DFT results

We ran r²SCAN on tetragonal Ir₃Si (space group I4/mcm) (face: (0 0 1), rich: Si) and found that its surface energy of the most stable (001) termination in the Si-rich limit is 2.59 J/m².